DFT results

With LDA, we obtain for a neutral Sb interstitial in Sb6Se2Te7 (space group C2/m) (30-atom cell) a theoretical occupied-unoccupied gap of 0.000 eV.

Calculations on V_Te⁰ (site 1 of 3) in Sb2As2Se3Te3 (space group Cm) (30-atom cell) with LDA yield a theoretical occupied-unoccupied gap of 0.000 eV.

Calculations on CoCO3 (space group R-3c) with PBEsol (remark: not the ground state) yield a theoretical occupied-unoccupied gap of 0.023 eV.

With HSE06@PBE, we obtain for a neutral Al-on-Sb antisite in Al3As2Sb (space group Cm) (30-atom cell) a theoretical occupied-unoccupied gap of 0.688 eV.

Calculations on a neutral Ge vacancy (next to 1 Se and 5 Te) in Sn4Ge2Se3Te3 (space group Pm) (24-atom cell) with PBEsol yield a theoretical occupied-unoccupied gap of 0.000 eV and a theoretical largest energy gap near the Fermi level of 0.474 eV.

With PBE+D3, we obtain for P_Te in Sn2S3Te (space group R-3m) (1 in 4) a theoretical occupied-unoccupied gap of 0.000 eV.

Calculations on Ge substituting for In (site 1 of 2) in In2Ga3As5 (space group Cm) (16.7% Ge) with PBEsol yield a theoretical occupied-unoccupied gap of 0.000 eV.

Calculations on V_P⁰ (site 2 of 4) in In5GaP4As2 (space group P1) (24-atom cell) with B3LYP (remark: doubtful: the step to a band edge, which was taken from another method's bands, may not hold here) yield a theoretical occupied-unoccupied gap of 0.000 eV.

Calculations on V_Sn⁰ (site 1 of 3) in PbSnSe2 (space group P1) (24-atom cell) with r2SCAN yield a theoretical occupied-unoccupied gap of 0.000 eV.

With LAK, we obtain for O substituting for N (next to 3 Al and 1 In) in InAlN2 (space group Pmn21) (25% O) a theoretical occupied-unoccupied gap of 0.000 eV.

Calculations on Bi_Si (site 1 of 3) in SnGe2Si3N8 (space group Pm) (1 in 6) with optB86b-vdW yield a theoretical occupied-unoccupied gap of 0.000 eV.

With revPBE, we obtain for Sn_Ga⁰ in CdGa2SnO6 (space group P-3m1) (30-atom cell) a theoretical occupied-unoccupied gap of 0.000 eV.

Calculations on Mg substituting for Sn in Si3Ge2Sn (space group P3m1) (1 in 4) with r2SCAN yield a theoretical occupied-unoccupied gap of 0.000 eV.

Calculations on Zr substituting for Y in Y2ZnSe4 (space group Fd-3m) (25% Zr) with LDA yield a theoretical occupied-unoccupied gap of 0.000 eV.

Calculations on Te_Cl in lithium tetrachlorozincate (space group I4_1/amd) (1 in 16) with PBE yield a theoretical occupied-unoccupied gap of 0.000 eV.

Calculations on Cl substituting for O in O3-NaCoO2 (space group R-3m) (12.5% Cl) with vdW-DF-cx (remark: doubtful: the run may have ended in a false, metastable or unconverged electronic or spin state) yield a theoretical occupied-unoccupied gap of 0.000 eV.

With PBE, we obtain for Al_Zn in HgZnSTe (space group Pmm2) (1 in 8) a theoretical occupied-unoccupied gap of 0.000 eV.

With r2SCAN, we obtain for Cd_Te⁰ (site 2 of 3) in CdZnSeTe (space group Cm) (24-atom cell) a theoretical occupied-unoccupied gap of 0.000 eV.

Calculations on V_H⁰ (2-fold site) in magnesium hydride (space group Imma) (72-atom cell) with B3LYP yield a theoretical occupied-unoccupied gap of 2.233 eV, a net spin magnetic moment per cell of 1 μB and a highest spin magnetic moment among all atomic sites of 0.022 μB.

With PBE, we obtain for a neutral Ge-on-Si antisite in Ge5Si (space group Cm) (under +1.5% of biaxial strain in the (11-20) plane ({110} on the underlying cubic axes), 24-atom cell) a theoretical occupied-unoccupied gap of 0.000 eV.

Calculations on P substituting for Si (site 3 of 3) in 6H-SiC (space group P63mc) (16.7% P) with PBE yield a theoretical occupied-unoccupied gap of 0.000 eV.

Calculations on Mo_i⁰ in WMoSSe3 (space group Cm) (24-atom cell) with PBE yield a theoretical occupied-unoccupied gap of 0.000 eV.

Calculations on V_In⁰ in InGa3S4 (space group P3m1) (32-atom cell) with r2SCAN yield a theoretical occupied-unoccupied gap of 0.000 eV.

With LDA, we obtain for Co_In (next to 1 Al and 3 Te) in InAlSeTe (space group P3m1) (1 in 8) a theoretical occupied-unoccupied gap of 0.000 eV.

Calculations on Sn_Si⁰ (site 4 of 8) in Sn3GeSi8 (space group Cm) (36-atom cell) with PBE yield a theoretical occupied-unoccupied gap of 0.049 eV.

Calculations on Sn_Al in GaAlAsSb (space group P3m1) (1 in 9) with PBEsol yield a theoretical occupied-unoccupied gap of 0.000 eV.

With rSCAN, we obtain for V_In⁰ in zincblende indium antimonide (32-atom cell) a theoretical occupied-unoccupied gap of 0.000 eV.

Calculations on As substituting for S in InS (space group Pnnm) (25% As) with PBEsol yield a theoretical occupied-unoccupied gap of 0.000 eV.

With HSE06, we obtain for Fe_Mo in WMoS2Se2 (space group P3m1) (1 in 4) a theoretical occupied-unoccupied gap of 0.131 eV, a net spin magnetic moment per cell of 2 μB and a highest spin magnetic moment among all atomic sites of 3.006 μB.

Calculations on laitakarite (Bi4Se3) (under +0.8% of biaxial strain in the (0001) plane) with HSE06 yield a theoretical occupied-unoccupied gap of 0.101 eV.

Calculations on As_Ga⁰ (next to 3 As and 1 P) in CuPt-ordered Ga2PAs (space group R3m) (28-atom cell) with PBE0@PBE yield a theoretical occupied-unoccupied gap of 1.096 eV.

With r2SCAN+rVV10, we obtain for In_P⁰ (site 2 of 2) in In4P3As (space group Amm2) (32-atom cell) (remark: doubtful: the moment doesn't fit the electron count, so bands are partly filled on this k-mesh) a theoretical occupied-unoccupied gap of 0.000 eV.